DFT results

Crystal, Theory, Memory window (MW) [V]
N–Nb pair (3-fold coordinated N) in 6-nm-thick HfO2 on top of 3.5-nm-thick SiO2, "VASP (PBEsol, Makov-Payne)", 2.07